Computed values

compound; space group; functional; mean atomic volume [Å³ per atom]
Mn₃Al₄; I4/mmm; revTPSS; 12.5
Y₃InO₆; Ia-3; r2SCAN meta-GGA; 14.5
KPb₁₅Se₁₆; Im-3m; r2SCAN+rVV10; 28.9
Ba₇FeTi₂₀O₃₆; Cm; r2SCAN+U; 12.5